DFT results

Task: estimate the MACE-MPA-0+D3(BJ) (machine-learned potential) result for monoclinic ScSb3STe5 (Pm).
Answer: lowest optical phonon at the zone centre (negative if imaginary) 41.46 cm⁻¹

Task: estimate the PET-OMat-S (machine-learned potential) result for tetragonal Sc2MnNiAu8 (I4/mmm).
Answer: lowest optical phonon at the zone centre (negative if imaginary) 31.72 cm⁻¹

Task: estimate the r²SCAN result for K2BaSrSb2 (P-4m2).
Answer: lowest optical phonon at the zone centre (negative if imaginary) 65.02 cm⁻¹, mean electronic relative permittivity 5.487 and long-wavelength refractive index (mean over directions) 2.342

Q: What does SG4 give for tetragonal Hf2ZrRh (P4/mmm) ([110] axis strained uniaxially by +0.8%)?
A: The lowest optical phonon at the zone centre (negative if imaginary) is 81.40 cm⁻¹.

Task: estimate the r²SCAN result for orthorhombic ordered MgS0.2Se0.8 (Immm).
Answer: lowest optical phonon at the zone centre (negative if imaginary) 89.91 cm⁻¹, mean lattice thermal conductivity at 300 K 6.316 W/(m K) and mean lattice thermal conductivity at 300 K with a single isotope of each element 6.411 W/(m K)

Q: What does HSE give for W2GaC (P63/mmc)?
A: The lowest optical phonon at the zone centre (negative if imaginary) is 60.51 cm⁻¹.

Task: estimate the GGA-PBEsol result for Mg4SnTe5 (I4/mmm).
Answer: lowest optical phonon at the zone centre (negative if imaginary) 34.31 cm⁻¹

Task: estimate the DFT-LDA result for InSbSSe2 (P3m1) (+1.5% shear strain between [11-20] and [1-100]).
Answer: lowest optical phonon at the zone centre (negative if imaginary) 42.08 cm⁻¹

Task: estimate the SevenNet-0 (machine-learned potential) result for Ga2Al3O8 (C2/m) (-2% biaxial strain in the (010) plane).
Answer: lowest optical phonon at the zone centre (negative if imaginary) 142.1 cm⁻¹

Q: What does GGA-PBEsol give for orthorhombic Cs2MgI3Cl (Immm)?
A: The lowest optical phonon at the zone centre (negative if imaginary) is 25.39 cm⁻¹, the mean electronic relative permittivity is 3.407 and the long-wavelength refractive index (mean over directions) is 1.846.

Q: What does GGA-PBEsol give for trigonal SrZrAg2Zn2 (P-3m1)?
A: The lowest optical phonon at the zone centre (negative if imaginary) is 74.82 cm⁻¹, the resistivity from phonons at 300 K (in the basal plane) is 23.19 μΩ cm, the resistivity from phonons at 300 K (along c) is 122.6 μΩ cm, the electron-phonon coupling constant λ is 0.429 and the electrons' mean free path at 300 K is 5.203 nm.

Task: estimate the SevenNet-0 (machine-learned potential) result for hexagonal LaAg3Zn2 (P6/mmm).
Answer: lowest optical phonon at the zone centre (negative if imaginary) 47.30 cm⁻¹

Task: estimate the MACE-MPA-0 (machine-learned potential) result for tetragonal Ta2NbNi (P4/mmm).
Answer: lowest optical phonon at the zone centre (negative if imaginary) 81.60 cm⁻¹

Task: estimate the EAM (force field) result for monoclinic Ni4Au (C2/m).
Answer: lowest optical phonon at the zone centre (negative if imaginary) 47.29 cm⁻¹

Task: estimate the MEAM (force field) result for L12 VPd3 ((111) plane strained biaxially by +0.8%) (remark: not the ground state).
Answer: lowest optical phonon at the zone centre (negative if imaginary) 139.1 cm⁻¹

Task: estimate the GGA-PBEsol result for rhombohedral ordered Cd0.5Hg0.5S0.5Te0.5 (R3m) ((10-10) plane strained biaxially by -2.4%).
Answer: lowest optical phonon at the zone centre (negative if imaginary) 12.80 cm⁻¹